Compound & Symmetry & Functional & Result \\
\hline
NbCdGa2 & P4/mmm & LDA & density of states within about 0.2 eV of the Fermi energy 0.646 states/eV per atom; mean Fermi speed 4.243 10⁵ m/s \\
Ba2Zn3Al & Cm & TM & density of states within about 0.2 eV of the Fermi energy 0.699 states/eV per atom \\
Zr2N & #164 & r2SCAN & density of states within about 0.2 eV of the Fermi energy 0.898 states/eV per atom; mean Fermi speed 2.741 10⁵ m/s \\
ScTi2Al4 & #139 & r2SCAN & density of states within about 0.2 eV of the Fermi energy 0.841 states/eV per atom \\